Calculated properties

formula, system, theory, remark, minimum Hf-Nb distance between adsorbate Hf and surface Nb [Å]
HfCl₄ on the bare niobium (110) surface, "coverage 0.81 × 10¹⁴ cm⁻², molecular state", vdW-DF2, "partly dissociated, with a bond stretched by over 18%; at best metastable, as a reacted form is lower in r2SCAN+rVV10", 2.88